Cu$_2$MnTiS$_2$Se$_2$ (Fmm2) | HSE06 (remark: not the ground state; without LO-TO splitting) | ω$_{max}$(Γ): 403 cm^-1
Sc$_6$Co$_3$InGa$_2$ (Cmmm) | PBEsol | density of states within about 0.4 eV of the Fermi energy: 0.555 states/eV per atom | DOS spin polarization near E$_F$: 6.25 % | arithmetic mean of the Voigt and Reuss shear moduli: 50.04 GPa | Hill-averaged Young's modulus: 128.3 GPa | ω$_{max}$(Γ) of the simulation cell: 278.0 cm^-1 | largest single-site spin moment (m$_{max}$): 0.798 Bohr magnetons